Simulation summary

CCSD(T)//ωB97X-D3(BJ) predicts that the gas-phase electron-impact dissociative ionization e + HfF$_{3}$Cl → HfF$_{3}$⁺ + Cl + 2e (remark: not checked against measurements) has a thermochemical threshold energy at 0 K of 13.32 eV.

ωB97M-V//ωB97X-D3(BJ) gives the process HfI(g) + e⁻ → Hf⁺(g) + I(g) + 2e⁻ (remark: not checked against measurements; includes a large, rough spin-orbit shift; spin-contaminated; an atom's spin-orbit lowering may be too small) a thermochemical threshold energy at 0 K of 9.79 eV.

ωB97M-V//ωB97X-D3(BJ) predicts that the gas-phase dissociative electron attachment e⁻ + Me2CO → CH3C(O)CH2 + H⁻ (parent molecule: acetone) (remark: not checked against measurements) has a thermochemical threshold energy at 0 K of 3.32 eV.

r²SCAN-D4//ωB97X-D3(BJ) predicts that the dissociative attachment process e + WF$_{3}$Cl → Cl + WF$_{3}$⁻ in the gas phase (remark: not checked against measurements; a ground state's spin is unsure) has a thermochemical threshold energy at 0 K of 2.91 eV.